Computed values

| Crystal | System | Method | Energy relative to the unstrained cell [meV/atom] | Mean in-plane stress, positive in tension [GPa] |
|---|---|---|---|---|
| ilmenite (FeO3Ti) | (0001) biaxial strain, ε = +2.4% | MACE-MPA-0 (machine-learned potential) | 11.12 | 6.580 |
| open-framework silicon (Si24) | under biaxial strain of +3% in the (100) plane, other dimensions fixed | spline MEAM (force field) | 24.86 | 4.273 |